We ran HSE06+D3 on perovskite KNiF3 (No. 221) and found that its computed least direct gap is 6.23 eV. When it is measured, the band gap is 6.2 eV (cubic perovskite, approximate value).

When pyrite-type RuS2 (No. 205) is calculated with HSE06, the computed least direct gap is 2.40 eV. Experimentally, RuS2 (Pa-3) has a smallest direct gap of 1.85 eV.